r²SCAN gives rhombohedral Pd4SeS7 in R3 (remark: doubtful: the cell and its end members may not have kept one structure) an E_mix (ref. PdSe2 and PdS2, both Pa-3) of 8.504 meV/atom.

r²SCAN gives rhombohedral Pd4Se3S5 in R3 (remark: doubtful: it includes the strain energy of another functional's geometry) an E_mix (ref. PdSe2 and PdS2, both Pa-3) of 18.05 meV/atom.